Simulation summary

Within HSE06 on r2SCAN geometries, an O atom (bonded to 1 Ga and 3 Zn at 1.88 to 2.04 Å) in low-density a-InGaZnO4 (ρ = 5.24 g/cm³) (defect-free, quenched sample 1) (remark: such values missed their lab check; a learned potential made the glass; the sign means little, as η is near 1) is found to have an oxygen-17 quadrupolar coupling C_Q of 1.95 MHz.
An O atom (bonded to 1 In and 2 Ga at 1.83 to 2.15 Å) in amorphous 2:3:1 indium-gallium-zinc oxide (defect-free, quenched sample 1) was studied in HSE06 on r2SCAN geometries (remark: such values missed their lab check; a learned potential made the glass), where its oxygen-17 quadrupolar coupling C_Q equals 5.61 MHz.